DFT results

| formula | space group | method | result |
|---|---|---|---|
| Ga8Co9Sb2(-212) | P-1 | RPBE | ΔE_Cl (RPBE) -0.68 eV |
| AgMg3B4(0001) | P-6m2 | RPBE | ΔE_Cl (RPBE) -1.80 eV; *OH adsorption energy ΔE from RPBE -1.58 eV; RPBE-calculated ΔE_ads(Cl) − ΔE_ads(OH) -0.22 eV |